Computed values

B$_2$NP (space group No. 156), +1% strain applied along the [1$\bar{1}$00] axis by DFT-PBEsol -> lattice parameter a 2.896 Å, cell length c 4.849 Å, density 3.159 g cm⁻³, average nearest-neighbor distance 1.689 Å, shortest bond length from P to its first coordination sphere 1.847 Å, longest P–neighbour distance in the first coordination sphere 1.973 Å